{"compound": "isolated Co atom on 2×1-reconstructed Si(100) with each dimer atom capped by one F", "system": "reactive adsorption included", "method": "r2SCAN+rVV10", "remark": "this method missed its lab check; an atom lies within the surface; it reacts with the surface, and a lower structure may well be missing", "binding energy against the free atom (positive if bound) [eV]": 3.79}
{"compound": "adsorbed CH on the (10-11) surface of ruthenium", "system": "0.93 nm² surface supercell", "method": "rev-vdW-DF2", "mean formation energy per adsorbate (1.1 per nm², against CH4(g) and H2(g)) [eV]": -0.05, "mean formation energy per adsorbate (4.3 per nm², against CH4(g) and H2(g)) [eV]": 0.07, "mean formation energy per adsorbate (7.6 per nm², against CH4(g) and H2(g)) [eV]": 0.30, "mean formation energy per adsorbate (9.7 per nm², against CH4(g) and H2(g)) [eV]": 0.41, "mean formation energy per adsorbate (11.9 per nm², against CH4(g) and H2(g)) [eV]": 0.54, "mean formation energy per adsorbate (15.1 per nm², against CH4(g) and H2(g)) [eV]": 0.78}
{"compound": "CH2OH on the (110) surface of molybdenum precovered with 4.5 N(CH3)2 species per nm²", "system": "1.12 nm² surface supercell", "method": "RPBE//rev-vdW-DF2", "remark": "the same calculation in rev-vdW-DF2 missed its lab check on clean surfaces; the layer rearranges into a higher form than its reference, and a lower one may exist", "formation energy (against CH4(g), H2O(g) and H2(g)) [eV]": 2.45, "change in adsorption energy from the clean surface (positive if weaker) [eV]": 1.12}
{"compound": "amorphous InGaZnO4 (a-InGaZnO4)", "system": "Ga atom (bonded to 4 O; 2.24 Å from the defect) at interstitial H (charge -1; as a hydroxyl; nearest metals Zn at 2.2 Å, Ga at 2.2 Å, Ga at 2.6 Å, Zn at 2.8 Å and In at 3.1 Å)", "method": "HSE06 on r2SCAN geometries", "remark": "such values missed their lab check; a learned potential made the glass; metals trap two of the electrons, and in HSE06 such forms are almost never as stable as charge +1; includes a lasting rearrangement of the glass", "quadrupole coupling C_Q of ⁷¹Ga [MHz]": 6.9}
{"compound": "amorphous indium-gallium oxide (3:1 In:Ga)", "system": "Ga atom (bonded to 5 O; 2.75 Å from the defect) at an O vacancy (charge +2; the missing O was bonded to 1 In and 2 Ga; nearest metals Ga at 2.1 Å, In at 2.3 Å, Ga at 2.8 Å, In at 3.4 Å and Ga at 3.4 Å)", "method": "HSE06 on r2SCAN geometries", "remark": "such values missed their lab check; a learned potential made the glass; includes a lasting rearrangement of the glass", "quadrupole coupling C_Q of ⁷¹Ga [MHz]": 32.3}
{"compound": "the reaction Ir(MeCp)(chd)* → Ir(cyclo[CH2CHCHCHCHCH])(MeCp)* + H* on Ir(111) precovered with 5.0 O per nm²", "system": "1.61 nm² cell, chd: 1,3-cyclohexadiene", "method": "r2SCAN+rVV10//rev-vdW-DF2", "remark": "the same calculation in rev-vdW-DF2 missed its lab check on clean surfaces' barriers; any barrier to entering the layer is left out", "energy of the transition state relative to the gas-phase reactant [eV]": -1.26}
{"compound": "4H-SiC", "space_group": "P63mc", "system": "C on Si's site next to Mg on Si's site, 4H polytype, charge 0, C1 but nearly Cs symmetry, local vibrational mode: the 3rd highest of 4, mostly of atoms other than the defect's C, in a phonon gap", "method": "HSE06 at r2SCAN's lattice", "remark": "its lab check passed, but had no case like this; the ground state's spin is unsure", "harmonic wavenumber [cm-1]": 686}
{"compound": "Al7 N8 Sc1", "space_group": "#8", "system": "La on the Al site (La_Al), chemically ordered alloy, 2a site, 4 N neighbors, mean bond length 1.91 Å", "method": "r2SCAN with HSE06 band edges + a polaron self-interaction correction", "remark": "such peaks were too low in GaN", "emission peak if radiative (electron capture at charge +1) [eV]": 3.91}
{"compound": "Pt(111) whose terrace holds 0.9 Cl atoms per nm²", "system": "etch step *Pt + *Cl → PtCl(g) (the Pt is an adatom, and takes Cl from the terrace), surface unit cell of 1.07 nm²", "method": "r2SCAN+rVV10", "remark": "not checked against measurements; its electronic state is in doubt; the open-shell product is less sure", "reaction energy (to the separated products) [eV]": 4.17, "desorption energy of the gaseous product [eV]": 4.53, "desorption energy of the gaseous product (from its lowest adsorbed form found) [eV]": 4.67}
{"compound": "amorphous In-Ga oxide (In:Ga = 1:5)", "system": "Ga atom (with a share of the trapped electrons; neighbours O at 1.88, 1.91 and 2.11 Å; nearest metal Ga at 2.44 Å; 1.47 Å from the defect) at an O vacancy (charge 0; the missing O was bonded to 3 Ga; nearest metals Ga at 1.5 Å, Ga at 1.8 Å, Ga at 2.1 Å, Ga at 3.2 Å and Ga at 3.5 Å)", "method": "HSE06 ΔSCF on r2SCAN geometries", "remark": "not checked against measurements; a learned potential made the glass", "core-level Ga 2p binding-energy shift (relative to its element's mean in the defect-free film) [eV]": -0.38}
{"compound": "Mo1 Si2", "space_group": "#139", "system": "shear displacement by [100] across the (001) plane, interlayer distance across the slip plane: 1.33 Å", "method": "LDA on r2SCAN geometries", "remark": "not checked against measurements", "unstable stacking fault energy (relaxed only along the normal) [mJ/m²]": 3186}
{"compound": "Mn-substituted Ta(110) (one host atom replaced in the top layer)", "method": "rev-vdW-DF2", "remark": "a lower magnetic state may have been missed", "height of Mn above the clean surface's top atoms [Å]": -0.30, "displacement of Mn from the lattice site [Å]": 0.30, "distance from Mn to the nearest Ta [Å]": 2.50, "Bader charge of Mn [e]": -0.55, "largest displacement of a host atom [Å]": 0.15}
{"compound": "a free-standing (100) film of 16 cation layers cut from tetragonal (P42/nmc) ZrO2", "system": "indexed on a 3.6 × 3.6 × 5.2 Å cell, bare", "method": "r2SCAN+rVV10", "remark": "not checked against measurements; the k-mesh can miss a band edge", "electron affinity (from the bulk band edge, mean of both faces) [eV]": 1.59}
{"compound": "amorphous Ta2O5 surface bearing 4.7 OH groups per nm²", "system": "reaction [C2H5O]* + HfCl4 → Cl* + [C2H5O]HfCl3 at a full inhibitor layer of ethanol (bound by EtOH + OH* → C2H5O* + H2O; 4.7 per nm²), less one molecule per cell,, 1.27 nm² surface unit cell", "method": "ωB97M-V//r2SCAN+rVV10", "remark": "not checked against measurements; one patch of a glass that a learned potential made; the slab has a lower form", "reaction energy (from the separated reactants to the adsorbed products) [eV]": -1.66, "reaction energy (from the separated reactants to the separated products) [eV]": 0.10}
{"compound": "reaction Hhfac* → hfac* + H* on Rh(211)", "system": "Hhfac: hexafluoroacetylacetone (enol), hfac: hexafluoroacetylacetonate", "method": "rev-vdW-DF2", "remark": "not checked against measurements", "reaction energy (each species adsorbed separately) [eV]": -0.15}
{"compound": "amorphous Al2O3 with 7.2 OH per nm²", "system": "reaction Mo(C6H6)2 → Mo(C6H6)* + C6H6 at a full inhibitor layer of (dimethylamino)trimethylsilane (bound by SiMe3(NMe2) + H* → SiC3H9* + C2H7N; 2.7 per nm²), less one molecule per cell,, 1.11 nm² cell, gas at 10 Pa", "method": "transition-state theory on r2SCAN+rVV10", "remark": "not checked against measurements; a structure isn't fully relaxed; from a constrained structure, not a true saddle; one patch of a glass that a learned potential made; the slab has a lower form; the true top may be higher; with estimated vibrations", "log10 of the net rate per site in s⁻¹, ignoring competing reactions (150 °C)": -12.7, "log10 of the net rate per site in s⁻¹, ignoring competing reactions (250 °C)": -9.7, "log10 of the net rate per site in s⁻¹, ignoring competing reactions (350 °C)": -7.6}